Computed values

We ran r2SCAN meta-GGA on Ni5B2 [C2/c] and found that its density ρ is 8.26 g cm⁻³, its formation energy with respect to competing phases is 1 meV/atom, its atomisation energy per atom is 5.33 eV atom⁻¹ and its D(E_F) is 0.47 per eV per atom. We ran our DFT code (r²SCAN, Freysoldt) on Al₃₁Ga₁₄In₃N₄₈:Sn at a strain of +2% and found that its (+/−) CTL depth is -0.230 eV, its effective electron correlation energy U is 0.545 eV and its Franck-Condon ionization energy is 1.03 eV. We ran r2SCAN meta-GGA on AgIr₃Ba₂ [R3̄m, #166] and found that its mean atomic volume is 21 Å^3/atom. We ran r2SCAN meta-GGA on CdCuTi₂ [P4mm, #99] and found that its mean atomic volume is 16 Å^3/atom. When a (001)-oriented Pd₈P surface [P4/nmm, #129] is calculated with r2SCAN meta-GGA, the surface energy is 1.5 J m⁻². We ran r2SCAN meta-GGA on GaCo₂Y₂ [Immm, #71] and found that its ΔE_f is -0.3 eV atom⁻¹. When Pd₂BaSi [Cmcm, #63] is calculated with r2SCAN meta-GGA, the calculated energy band gap is 0.0 eV. When Mg-MOF-74 with Ni substituted at 3 of the six metal sites and Cl on the linker rings is calculated with r²SCAN-D4, the E_bind(PH₃) is 101 kJ mol⁻¹, the E_bind(CO₂) is 57.6 kJ mol⁻¹, the largest cavity diameter (LCD) is 9.72 Å and the diameter of the largest free sphere (D_f) is 8.2 Å. We ran r2SCAN meta-GGA on Ba₂Si₅N₈ [Pmn2₁, #31] and found that its mean atomic volume is 13 Å^3/atom. We ran r2SCAN meta-GGA on AlInS₃ [I4₁/amd, #141] and found that its bulk modulus K is 64 GPa. When the HO–Si–Si(O)–Br surface dimer under +1.5% strain is calculated with DFT (PBE), the strain plus steric repulsion energy is 0.88 eV per dimer. We ran r2SCAN meta-GGA on a (103)-oriented AuHf₂ surface [I4/mmm, #139] and found that its work function is 4.1 eV. We ran r2SCAN meta-GGA on KAu3Sn3 [Pmmn] and found that its density ρ is 9.62 g cm⁻³, its formation energy with respect to competing phases is -9 meV/atom, its atomisation energy per atom is 3.26 eV atom⁻¹ and its D(E_F) is 0.35 per eV per atom. We ran DFT (PBEsol) on InAs on AlIn3As4 at +2% strain, cation first and found that its absolute barrier strain is 0.274 %. We ran r2SCAN meta-GGA on the (110) surface of CaPtSi3 [I4mm] and found that its surface energy is 1.1 J m⁻². We ran r2SCAN meta-GGA on NbMoO₁₀P₂ [P4, #75] and found that its mean atomic volume is 12 Å^3/atom. When Hf₄Bi₂N₃ [P3̄m1, #164] is calculated with r2SCAN meta-GGA, the mean atomic volume is 17 Å^3/atom. When VRbB₂O₆ [Pmn2₁, #31] is calculated with HSE06 hybrid DFT, the calculated smallest direct gap is 3.97 eV. When Mo₂W₆TaAs [P4/nmm, #129] is calculated with r2SCAN meta-GGA, the ΔE_f is -0.1 eV atom⁻¹. When Cu2O, doped with 10^18.5 cm⁻³ Li, grown at 1100 °C with anion share 0.3 is calculated with VASP (PBEsol), the acceptor transition level relative to the VBM is 0.145 eV. When MoFeO₄Cl [P4/nmm, #129] is calculated with r²SCAN+U+rVV10, the largest site-resolved magnetic moment is 3.93 Bohr magnetons, the magnetization is 0.00 T and the lowest energy among non-FM spin configurations, referenced to FM is -38 meV per magnetic atom. When SnZrSb [Pnma, #62] is calculated with DFT (PBEsol), the density ρ is 7.88 g cm⁻³ and the D(E_F) is 0.45 per eV per atom. We ran r2SCAN meta-GGA on Si: the Si(001) surface with 1 N and 3 H added, structure e87e4b and found that its E − E_start is -0.43 eV. We ran r2SCAN meta-GGA on defect configuration 263493 in 4H-SiC (2 O and 1 H added) and found that its E − E_start is -1.80 eV.